| formula | case | method | remark | result |
|---|---|---|---|---|
| amorphous In-Ga-O with In:Ga = 3:1 | O atom (bonded to 1 In and 2 Ga at 1.81 to 2.10 Å), defect-free, quenched sample 2 | r²SCAN | such values missed their lab check; a learned potential made the glass | ¹⁷O QCC (C_Q) 4.77 MHz; asymmetry η_Q of the quadrupole coupling tensor 0.20 |
| underdense amorphous InGaZnO4 of density 4.75 g/cm³ | O atom (bonded to 1 In, 1 Ga and 1 Zn; 1.98 Å from the defect) at interstitial H (charge +1; as a hydroxyl; nearest metals In at 2.6 Å, In at 2.6 Å, In at 3.0 Å, Ga at 3.0 Å and Zn at 3.3 Å) | r²SCAN | such values missed their lab check; a learned potential made the glass | ¹⁷O QCC (C_Q) -4.75 MHz; asymmetry η_Q of the quadrupole coupling tensor 0.77 |
| amorphous In-Ga-Zn oxide (In:Ga:Zn = 3:1:2) | O atom (bonded to 2 In and 2 Zn; 2.78 Å from the defect) at an O vacancy (charge +2; the missing O was bonded to 1 In, 1 Ga and 2 Zn; nearest metals Zn at 2.0 Å, Zn at 2.3 Å, In at 2.6 Å, Ga at 2.6 Å and In at 3.3 Å) | HSE06 on r²SCAN geometries | such values missed their lab check; a learned potential made the glass | ¹⁷O QCC (C_Q) -2.35 MHz |
| amorphous oxide with a metal composition of In:Ga:Zn = 2:1:1 | O atom (bonded to 3 In; 2.84 Å from the defect) at interstitial H (charge -1; as H on metal; nearest metals Ga at 1.5 Å, In at 2.3 Å, In at 2.9 Å, In at 3.1 Å and In at 3.3 Å) | r²SCAN | such values missed their lab check; a learned potential made the glass; usually not the lowest form at this charge; includes a lasting rearrangement of the glass | ¹⁷O QCC (C_Q) 5.63 MHz; asymmetry η_Q of the quadrupole coupling tensor 0.11 |
| amorphous oxide with a metal composition of In:Ga:Zn = 1:3:6 | O atom (bonded to 2 Ga and 1 Zn at 1.84 to 2.12 Å), defect-free, quenched sample 2 | HSE06 on r²SCAN geometries | such values missed their lab check; a learned potential made the glass | ¹⁷O QCC (C_Q) -4.75 MHz |
| amorphous In-Ga-Zn oxide (In:Ga:Zn = 1:2:1) | O atom (bonded to 1 In, 1 Ga and 2 Zn at 1.87 to 2.36 Å), defect-free, quenched sample 2 | r²SCAN with semicore states | such values missed their lab check; a learned potential made the glass | ¹⁷O QCC (C_Q) -2.51 MHz |
| amorphous oxide with a metal composition of In:Ga:Zn = 4:1:1 | O atom (bonded to 2 Ga and 1 Zn; 2.98 Å from the defect) at an O vacancy (charge 0; the missing O was bonded to 1 In and 2 Ga; nearest metals Ga at 1.4 Å, In at 1.9 Å, Ga at 2.0 Å, In at 3.5 Å and In at 3.6 Å) | r²SCAN | such values missed their lab check; a learned potential made the glass | ¹⁷O QCC (C_Q) 5.35 MHz; asymmetry η_Q of the quadrupole coupling tensor 0.31 |
| amorphous oxide with a metal composition of In:Ga:Zn = 1:1:4 | O atom (bonded to 4 Zn at 1.98 to 2.00 Å), defect-free, quenched sample 4 | r²SCAN with semicore states | such values missed their lab check; a learned potential made the glass; the sign means little, as η is near 1 | ¹⁷O QCC (C_Q) 1.76 MHz |
| amorphous In-Zn oxide (In:Zn = 2:1) | O atom (bonded to 3 In and 1 Zn; to 2 In and 1 Zn without the defect; 3.42 Å from the defect) at interstitial H (charge -1; as a hydroxyl; nearest metals In at 2.5 Å, In at 2.8 Å, In at 2.8 Å, In at 3.1 Å and In at 3.4 Å) | r²SCAN | such values missed their lab check; a learned potential made the glass; metals trap two of the electrons, and in HSE06 such forms are almost never as stable as charge +1; includes a lasting rearrangement of the glass | ¹⁷O QCC (C_Q) 2.73 MHz; asymmetry η_Q of the quadrupole coupling tensor 0.72 |
| amorphous In-Ga-Zn oxide (In:Ga:Zn = 10:1:1) | O atom (bonded to 4 In at 2.14 to 2.28 Å), defect-free, quenched sample 3 | r²SCAN with semicore states | such values missed their lab check; a learned potential made the glass | ¹⁷O QCC (C_Q) 1.31 MHz |
| amorphous oxide with a metal composition of In:Ga:Zn = 1:3:2 | O atom (bonded to 3 Ga; 3.56 Å from the defect) at an O vacancy holding one H (charge +1; as H on metal; the missing O was bonded to 2 Ga and 1 Zn; nearest metals Ga at 2.0 Å, Ga at 2.0 Å, Zn at 2.9 Å, Ga at 3.2 Å and Ga at 3.3 Å) | LAK on r²SCAN geometries | such values missed their lab check; a learned potential made the glass | ¹⁷O QCC (C_Q) 5.90 MHz |
| In2O3 in the amorphous phase | O atom (bonded to 4 In; 3.48 Å from the defect) at an O vacancy holding one H (charge +1; as H on metal; the missing O was bonded to 4 In; nearest metals In at 2.0 Å, In at 2.1 Å, In at 2.4 Å, In at 2.4 Å and In at 3.7 Å) | HSE06 on r²SCAN geometries | such values missed their lab check; a learned potential made the glass | ¹⁷O QCC (C_Q) 3.25 MHz |
| amorphous In-Zn oxide (In:Zn = 1:1) | O atom (bonded to 3 In and 1 Zn at 2.03 to 2.41 Å), defect-free, quenched sample 1 | HSE06 on r²SCAN geometries | such values missed their lab check; a learned potential made the glass | ¹⁷O QCC (C_Q) 4.23 MHz |
| amorphous oxide with a metal composition of In:Ga:Zn = 1:4:1 | O atom (bonded to 2 Ga and 1 Zn; 3.37 Å from the defect) at interstitial H (charge -1; as a hydroxyl; nearest metals Ga at 2.4 Å, Zn at 2.6 Å, In at 2.8 Å, In at 2.9 Å and Ga at 3.2 Å) | LAK on r²SCAN geometries | such values missed their lab check; a learned potential made the glass; metals trap two of the electrons, and in HSE06 such forms are almost never as stable as charge +1 | ¹⁷O QCC (C_Q) 4.02 MHz |
| amorphous oxide with a metal composition of In:Ga:Zn = 2:2:1 | O atom (bonded to 1 In and 2 Ga at 1.87 to 2.14 Å), defect-free, quenched sample 3 | r²SCAN | such values missed their lab check; a learned potential made the glass | ¹⁷O QCC (C_Q) 5.22 MHz; asymmetry η_Q of the quadrupole coupling tensor 0.40 |
| amorphous oxide with a metal composition of In:Ga:Zn = 2:1:3 | O atom (bonded to 2 In and 2 Zn; to 1 In and 3 Zn without the defect; 2.83 Å from the defect) at interstitial H (charge -1; as a hydroxyl; nearest metals Zn at 2.3 Å, Zn at 2.4 Å, Zn at 2.5 Å, In at 2.5 Å and Zn at 2.7 Å) | LAK on r²SCAN geometries | such values missed their lab check; a learned potential made the glass; it may ionize in a larger cell; metals trap two of the electrons, and in HSE06 such forms are almost never as stable as charge +1; includes a lasting rearrangement of the glass | ¹⁷O QCC (C_Q) -2.50 MHz |
| amorphous oxide with a metal composition of In:Ga:Zn = 1:1:2 | O atom (bonded to 1 Ga and 2 Zn; 1.91 Å from the defect) at interstitial H (charge -1; as a hydroxyl; nearest metals Zn at 2.3 Å, In at 2.5 Å, In at 2.8 Å, Zn at 2.8 Å and Ga at 3.1 Å) | HSE06 on r²SCAN geometries | such values missed their lab check; a learned potential made the glass; it may ionize in a larger cell; metals trap two of the electrons, and in HSE06 such forms are almost never as stable as charge +1; includes a lasting rearrangement of the glass | ¹⁷O QCC (C_Q) 3.65 MHz |
| Ga2O3 in the amorphous phase | O atom (bonded to 3 Ga; 2.56 Å from the defect) at an O vacancy holding two H (charge +2; as one H on metal and a hydroxyl; the missing O was bonded to 3 Ga; nearest metals Ga at 1.8 Å, Ga at 1.9 Å, Ga at 2.2 Å, Ga at 2.8 Å and Ga at 2.9 Å) | LAK on r²SCAN geometries | such values missed their lab check; a learned potential made the glass | ¹⁷O QCC (C_Q) 4.50 MHz |
| amorphous oxide with a metal composition of In:Ga:Zn = 4:2:3 | O atom (bonded to 1 In and 2 Ga at 1.82 to 2.24 Å), defect-free, quenched sample 4 | r²SCAN with semicore states | such values missed their lab check; a learned potential made the glass | ¹⁷O QCC (C_Q) 5.17 MHz |
| amorphous In-Ga-O with In:Ga = 1:1 | O atom (bonded to 2 In and 1 Ga; 3.38 Å from the defect) at interstitial H (charge -1; as a hydroxyl; nearest metals Ga at 2.4 Å, In at 2.6 Å, In at 2.7 Å, Ga at 2.8 Å and Ga at 2.9 Å) | r²SCAN | such values missed their lab check; a learned potential made the glass; the structure isn't a minimum in HSE06; metals trap two of the electrons, and in HSE06 such forms are almost never as stable as charge +1; includes a lasting rearrangement of the glass | ¹⁷O QCC (C_Q) 5.25 MHz; asymmetry η_Q of the quadrupole coupling tensor 0.12 |
| amorphous In-Zn-O with In:Zn = 1:5 | O atom (bonded to 1 In and 3 Zn at 1.94 to 2.17 Å) (the lower in coupling of 2 such), defect-free, quenched sample 1 | LAK on r²SCAN geometries | such values missed their lab check; a learned potential made the glass | ¹⁷O QCC (C_Q) -2.84 MHz |
| amorphous Ga-Zn-O with Ga:Zn = 1:2 | O atom (bonded to 4 Zn at 1.94 to 2.06 Å), defect-free, quenched sample 2 | r²SCAN | such values missed their lab check; a learned potential made the glass | ¹⁷O QCC (C_Q) -2.30 MHz; asymmetry η_Q of the quadrupole coupling tensor 0.52 |
| amorphous In-Zn-O with In:Zn = 1:3 | O atom (bonded to 1 In and 3 Zn; to 1 In and 4 Zn without the defect; 3.22 Å from the defect) at an O vacancy (charge +2; the missing O was bonded to 2 In and 2 Zn; nearest metals In at 1.6 Å, Zn at 2.8 Å, In at 2.8 Å, Zn at 3.2 Å and Zn at 3.2 Å) | LAK on r²SCAN geometries | such values missed their lab check; a learned potential made the glass; includes a lasting rearrangement of the glass | ¹⁷O QCC (C_Q) -2.09 MHz |
| amorphous In-Zn oxide (In:Zn = 5:1) | O atom (bonded to 4 In; 3.12 Å from the defect) at interstitial H (charge -1; as a hydroxyl; nearest metals In at 2.5 Å, In at 2.6 Å, In at 2.6 Å, In at 2.7 Å and In at 3.0 Å) | r²SCAN | such values missed their lab check; a learned potential made the glass; it may ionize in a larger cell; metals trap two of the electrons, and in HSE06 such forms are almost never as stable as charge +1; includes a lasting rearrangement of the glass | ¹⁷O QCC (C_Q) 3.82 MHz; asymmetry η_Q of the quadrupole coupling tensor 0.13 |
| amorphous oxide with a metal composition of In:Ga:Zn = 5:1:3 | O atom (bonded to 3 In and 1 Zn; 3.77 Å from the defect) at an O vacancy holding one H (charge -1; as H on metal; the missing O was bonded to 1 Ga and 2 Zn; nearest metals In at 1.6 Å, In at 1.8 Å, Zn at 1.9 Å, Zn at 3.5 Å and In at 3.6 Å) | r²SCAN | such values missed their lab check; a learned potential made the glass; it may ionize in a larger cell; metals trap two of the electrons, and in HSE06 such forms are almost never as stable as charge +1 | ¹⁷O QCC (C_Q) 1.22 MHz; asymmetry η_Q of the quadrupole coupling tensor 0.05 |
| amorphous oxide with a metal composition of In:Ga:Zn = 3:2:1 | O atom (bonded to 3 In and 1 Ga; 3.84 Å from the defect) at interstitial H (charge -1; as H on metal; nearest metals Ga at 1.6 Å, In at 2.5 Å, In at 2.7 Å, Ga at 3.2 Å and Ga at 3.3 Å) | HSE06 on r²SCAN geometries | such values missed their lab check; a learned potential made the glass; usually not the lowest form at this charge; includes a lasting rearrangement of the glass | ¹⁷O QCC (C_Q) -2.39 MHz |